Computed values

PbSnSeTe (space group R-3m), Sb substituting for Te (next to 6 Pb), 1 in 8 by PET-OMat-S (machine-learned potential) -> substitution energy 1.1 eV
Sr₃PtSn₃ (space group P-1), neutral V_Sr (15-fold site), cell size N_atoms = 28 by optB88-vdW -> density of states within about 0.4 eV of the Fermi level 0.473 states/eV per atom
Sc₄GaTe₂Se (space group P2/m), neutral Teᵢ, vs. pure elements, 32 atoms/cell by PBEsol (remark: doubtful: a label or description may not fit the structure that was computed) -> formation energy 1.8 eV
beta-BiFeO₃, (001) face, film thickness 10.7 Å by HSE06 (remark: not the ground state; doubtful) -> ionization energy 4.9 eV
ordered Sn₀.₅Ge₀.₄₃₇₅Si₀.₀₆₂₅ (space group P3m1), neutral Si_Ge (site 6 of 7), vs. pure elements, 48 atoms/cell by r²SCAN -> formation energy 0.2 eV
Zn₂OSe (space group I-42d), As_Se, 1-in-8 replacement by PBEsol -> substitution energy 2.1 eV
orthorhombic MnAl₆, Re_Mn, 1-in-4 replacement by HSE06 -> density of states within about 0.4 eV of the Fermi level 0.209 states/eV per atom
K₄Ta₃BiO₁₂ (space group Im-3m) by PBEsol (remark: doubtful) -> electron effective mass 0.27 electron masses
LiBiS (space group P2₁/m) by LAK -> theoretical band gap 0.0 eV
Sr₂Cu₄AlGe₃ (space group P-4m2) by PBEsol -> density of states within about 0.4 eV of the Fermi level 0.414 states/eV per atom
CuIn₅S₄Se₄ (space group P-42m), neutral V_In (next to 4 Se), cell size N_atoms = 28 by PBEsol -> net spin moment of the cell 1.074 μB, largest spin moment on one atom 0.226 μB
Sn4AsSeS2 (space group P2/m), neutral As-on-Se antisite, 32-atom cell by r²SCAN -> density of states within about 0.4 eV of the Fermi level 0.339 states/eV per atom